Computed values

At the optB88-vdW on rev-vdW-DF2 geometries level, an ordered monolayer of the carboxylic acid C13H23F3O2 (R-COOH → RCOO* + ½ H2, R = 12,12,12-trifluorododecyl) on bare Cu(111) substrate (3.04 molecules per nm², 1 per cell) (remark: not checked against measurements) shows a grafting energy per molecule from the vapour onto the ungrafted surface (favourable when negative) of -2.04 eV.